{"compound": "a-InGaZnO₄ obtained at a quenching rate of 270 K ps⁻¹", "system": "O atom (neighbours Zn at 1.86 Å (which has 3 O), Ga at 1.88 Å (3 O), Zn at 1.93 Å (4 O); 2.49 Å from the defect) at an O vacancy (charge +1; the missing O was bonded to 1 Ga and 2 Zn; nearest metals Ga at 1.6 Å, Zn at 2.0 Å, Zn at 2.4 Å, Ga at 2.7 Å and Ga at 2.7 Å)", "method": "HSE06 on r²SCAN geometries", "remark": "a learned potential made the glass; this form is never the stable one in HSE06", "l = 0 component of the spin population in the atom's PAW augmentation sphere [electrons]": 0.009, "p-electron spin moment of the atom within its PAW sphere [electrons]": 0.061}